Calculated properties

PrIrSi in P4/nmm | PBEsol | lowest zone-center optical phonon frequency (negative if imaginary) 101.3 cm^-1
CuAl₂BiSe₂ in I-4m2 | r2SCAN | lowest zone-center optical phonon frequency (negative if imaginary) 49.21 cm^-1 | Tr(κ_L)/3 at room temperature 7.749 W m-1 K-1 | lattice thermal conductivity κ_⊥ (normal to c) at room temperature 9.096 W m-1 K-1 | average lattice thermal conductivity of the isotopically pure crystal at room temperature 7.797 W m-1 K-1
NiAu4Li in P4/mmm | SevenNet-l3i5 (machine-learned potential) | lowest zone-center optical phonon frequency (negative if imaginary) 27.00 cm^-1
SrCu₂Sn₂ in C2/m | HSE06 | lowest zone-center optical phonon frequency (negative if imaginary) 92.99 cm^-1
Ti₂Ag in I4/mmm, +2% [100] uniaxial strain | PBEsol | lowest zone-center optical phonon frequency (negative if imaginary) 134.7 cm^-1
ordered CsLiCdTe₁.₅Se₀.₅ in C2 | PBEsol | lowest zone-center optical phonon frequency (negative if imaginary) 40.46 cm^-1 | average high-frequency dielectric constant 5.949 | zero-frequency electronic refractive index (directional average) 2.439
tetragonal zircon BiVO4 in I41/amd, +2.25% biaxial strain in the (001) plane, other dimensions held | PBEsol | lowest zone-center optical phonon frequency (negative if imaginary) 34.42 cm^-1
ZrAgAu₄ in F-43m | EAM (force field) | lowest zone-center optical phonon frequency (negative if imaginary) -25.77 cm^-1